DFT results

According to r2SCAN, from the optical spectrum, Th3Pd5-type Y₃Si₅ has a plasma energy of the free electrons of 3.27 eV.
According to r2SCAN, from the optical spectrum, Ag₃Mg₄ [I4/mmm] has a plasma energy of the free electrons of 7.73 eV.
At the r2SCAN, from the optical spectrum level, YGe₃ [Cmmm] shows a plasma energy of the free electrons of 5.03 eV.
At the r2SCAN, from the optical spectrum level, Ti₄O₃N [Pm-3m] shows a plasma energy of the free electrons of 6.51 eV.
According to r2SCAN, from the optical spectrum, Al₂ZnCu₁₂GeS₁₆ [I-42m] has a plasma energy of the free electrons of 2.92 eV.
At the r2SCAN+rVV10, from the optical spectrum level, Cu₂SrSe₆ [Pnnm] shows a plasma energy of the free electrons of 2.61 eV.
At the r2SCAN, from the optical spectrum level, K₆O [P6₃/m] shows a plasma energy of the free electrons of 2.54 eV.
At the r2SCAN, from the optical spectrum level, ThK₆B₄₈ [Pm-3m] shows a plasma energy of the free electrons of 3.82 eV.
According to r2SCAN, from the optical spectrum, Ta₃TiSr₄O₁₂ [P4/mmm] (wavelength: 633, thickness: 10) has a plasma energy of the free electrons of 3.23 eV.
According to r2SCAN, from the optical spectrum, Y₂Ca₃C₁₀ [C2/m] has a plasma energy of the free electrons of 3.28 eV.
According to r2SCAN, from the optical spectrum, Ag₃BaSe₃ [Cmcm] has a plasma energy of the free electrons of 2.26 eV.
According to r2SCAN, from the optical spectrum, ZnPd₅S [P4/mmm] has a plasma energy of the free electrons of 2.87 eV.
At the r2SCAN+rVV10, from the optical spectrum level, AgTe₃ [Im-3m] (wavelength: 633, thickness: 10) shows a plasma energy of the free electrons of 6.81 eV.
According to r2SCAN+rVV10, from the optical spectrum, BiGa [P4/nmm] has a plasma energy of the free electrons of 3.81 eV.
According to r2SCAN+rVV10, from the optical spectrum, Ca2YN2 [R-3m] has a plasma energy of the free electrons of 2.44 eV.
According to r2SCAN, from the optical spectrum, TiSr₈Sb [P4/nmm] (wavelength: 555, thickness: 10) has a plasma energy of the free electrons of 2.34 eV.